hybrid DFT (HSE06) gives Ag₅Au₂Bi (Immm) a theoretical electronic band gap E_g with SOC included of 0.00 eV.
DFT (r2SCAN) gives Nb2FeSi2 (Immm) an imaginary part of the interband dielectric function at 0.5 eV of 54, an imaginary part of the interband dielectric function at 0.75 eV of 43, an imaginary part of the interband dielectric function at 1 eV of 37, an imaginary part of the interband dielectric function at 1.25 eV of 31, an imaginary part of the interband dielectric function at 1.5 eV of 24 and an imaginary part of the interband dielectric function at 2 eV of 20.
DFT (r2SCAN) gives La3Ag3Al8 (Immm) a real part of the dielectric constant at a wavelength of 633 nm of 0.40 and an imaginary part of the dielectric function at 633 nm of 29.
DFT (r2SCAN) predicts that YPd₃O₆ (Cmmm) has a net spin moment of 0.00 μB per atom.